DFT results

With r2SCAN, we obtain for a (321) slab of A15 IrTi3 a surface energy of 2.1 J/m2.
Calculations on a (11-21) slab of AlLa3MgS7 (space group P63) with r2SCAN yield a surface energy of 0.8 J/m2.
With r2SCAN, we obtain for a (001) slab of Ag3SnTe4 (space group I-42m) a surface energy of 0.3 J/m2.
Calculations on the (111) surface of Heusler MgNi2In (space group Fm-3m) (no spin) with PBEsol yield a surface energy of 1.6 J/m2.
Calculations on a (31-1) slab of CoSi2Ta2 (space group C2/m) with r2SCAN yield a surface energy of 2.3 J/m2.
Calculations on a (11-1) slab of Ca5N6Si2 (space group C2/c) with r²SCAN+rVV10 yield a surface energy of 1.3 J/m2.
Calculations on a (111) slab of MgNi2 (space group Fd-3m) with r²SCAN+rVV10 yield a surface energy of 2.1 J/m2.
With r2SCAN, we obtain for a (001) slab of Ga2Mn (space group P-1) a surface energy of 0.9 J/m2.